W3S4Se2, 2D sheet; GGA-PBE; lattice constant a: 5.592 Å; height between the outermost atoms: 3.298 Å